DFT results

low-density amorphous InGaZnO4 (5.24 g/cm³), O atom (bonded to 1 In, 1 Ga and 1 Zn at 1.82 to 2.09 Å) (the lower in coupling of 2 such), defect-free, melt-quenched sample 5; r²SCAN (remark: such values missed their lab check; a learned potential made the glass); electric quadrupole coupling constant C_Q of the O-17 nucleus 4.47 MHz; EFG tensor asymmetry 0.45